DFT results

GaN(10-10), with one F on each top Ga and one H on each top N, after adsorbing 8.1 HF per nm², 0.99 nm² cell by r²SCAN+rVV10 (remark: a rebuilt layer, which a real surface needn't reach; from a provisional projection) => mean F-Ga ICOHP (added F bonded to 1 Ga) -6.43 eV, mean F-Ga bond order ICOBI (added F bonded to 1 Ga) 0.60